Simulation summary

Calculations on Nb5Te2 (I4/mmm) (metal: Li) with r²SCAN+rVV10 yield a reduction limit against Li of 1.24 V and a capacity for Li of the first step of reduction of 149 mAh/g. With r²SCAN+rVV10, we obtain for beta-vanadium pentoxide (metal: Li) a reduction limit against Li of 3.46 V and a capacity for Li of the first step of reduction of 65 mAh/g. With DFT-r2SCAN, we obtain for RuTaO4 (I41md) (metal: Li) a reduction limit against Li of 3.13 V and a capacity for Li of the first step of reduction of 26 mAh/g.